DFT results

With r²SCAN+rVV10//rev-vdW-DF2, we obtain for HCOOH* on hfac-precovered Ir(111) (1.9 hfac/nm²) (1.61 nm² cell, hfac: hexafluoroacetylacetonate) (remark: the same calculation in rev-vdW-DF2 missed its lab check on clean surfaces) an adsorption energy E_ads (negative = bound) of -1.01 eV. With ωB97M-V//r²SCAN+rVV10, we obtain for CH4 adsorbed on amorphous Si3N4 with 4.3 F and 4.3 NH per nm² (coverage 0.86 per nm², intact) (remark: not checked against measurements; one small patch, and a learned potential made the glass; the surface is metastable, as it has a lower form) an adsorption energy (negative if bound) of -0.25 eV. With RPBE//rev-vdW-DF2, we obtain for CH3 adsorbed on Al-terminated RuAl(100) precovered with 2.5 Me-amd per nm² (1.61 nm² cell, Me-amd: N,N'-dimethylacetamidinate) (remark: the same calculation in rev-vdW-DF2 missed its lab check on clean surfaces) an adsorption energy E_ads (negative = bound) of -1.71 eV. Calculations on CH₂CCHC(CH₂)OH(ads) on the mixed Ni–Si termination of NiSi(010) (unit cell edges b < a < c) with rev-vdW-DF2 (remark: this method missed its lab check) yield an adsorption energy E_ads (negative = bound) of -3.44 eV and a ΔE_f (vs. CH₄(g), H₂O(g), H₂(g)) of 4.32 eV.